Simulation summary

Task: estimate the DFT-r2SCAN result for InAl2F9 (space group P-3c1).
Answer: electronic part of the relative permittivity at the r²SCAN level 2.05

Q: What does r²SCAN+rVV10 give for the (11$\bar{2}$0) surface plane of Sr$_3$Pd$_2$ (space group No. 148)?
A: The surface energy γ is 0.68 J m⁻².

Q: What does Eliashberg theory (on r²SCAN's linear response, with PBEsol's spin-orbit correction) give for CaAu$_{10}$Al$_2$ (space group No. 69)?
A: The electron–phonon coupling constant times mean square phonon energy (r2SCAN, including any spin–orbit correction) is 63 meV² and the logarithmic average phonon frequency ω$_{log}$ in r2SCAN, including any spin-orbit correction is 5.3 meV.

Q: What does DFT-r2SCAN give for NaTaN$_2$ (space group No. 227)?
A: The bulk modulus B is 183 GPa.

Q: What does DFT-r2SCAN give for Zr$_6$Cu$_{16}$Al$_7$ (space group No. 225)?
A: The ΔH$_f$ is -0.39 eV per atom.

Task: estimate the DFT-r2SCAN result for Ca2LaRuO6 (space group P2_1).
Answer: largest site-resolved magnetic moment 1.55 μ_B, μ_0M_s 0.00 T and energy of the lowest non-ferromagnetic order relative to the ferromagnetic state -15 meV per magnetic atom

Q: What does r²SCAN+U give for ZnNiSi$_2$O$_6$ (space group No. 15)?
A: The net magnetic moment μ is 0.00 μB per atom.

Q: What does DFT-PBEsol give for Ho5S7 (space group C2/m)?
A: The ΔH$_f$ is -2.14 eV per atom.

Q: What does DFT-HSE06 give for BaThN$_2$ (space group No. 194)?
A: The calculated VBM–CBM gap is 1.24 eV.

Q: What does r²SCANh give for BaSc2(SO3)4 (space group P-1)?
A: The ΔH$_f$ is -2.26 eV per atom.

Q: What does DFT-r2SCAN give for the (01$\bar{1}$2) surface plane of MoAl$_5$ (space group No. 167)?
A: The work function Φ is 4.17 eV.

Q: What does r²SCAN+rVV10 give for La3TiO (space group Pm-3m)?
A: The atomic volume is 25.8 Å3/atom.

Q: What does Boltzmann equation in r²SCAN+rVV10 give for Cd$_2$Sn$_2$Sb$_3$P (space group No. 5) (remark: without scattering by electrons)?
A: The κ$_{lat}$ anisotropy (most conductive over least conductive direction) at room temperature in r2SCAN with a dispersion correction is 1.04, the lowest directional κ$_L$ at room temperature (r2SCAN+vdW) is 4.32 W/(m K) and the BTE-calculated mean phonon thermal conductivity κ$_{ph}$ at room temperature using the r²SCAN functional is 4.39 W/(m K).

Q: What does DFT-r2SCAN give for HoAlO$_3$ (space group No. 221) (remark: 4f moments left out)?
A: The net magnetic moment μ is 0.00 μB per atom.

Q: What does DFT-r2SCAN give for the (131) surface plane of CeSc$_2$S$_4$ (space group No. 63)?
A: The surface energy γ is 0.73 J m⁻².

Task: estimate the DFT-PBEsol result for Mo3Si4 (space group I4/mmm).
Answer: resistivity of a square wire of width 8 nm at room temperature 73.1 micro-ohm cm